Calculated properties

r2SCAN+rVV10 gives a single Nb atom adsorbed on Ir(111) (remark: this method missed its lab check on barriers) a lowest hopping diffusion barrier of 0.506 eV.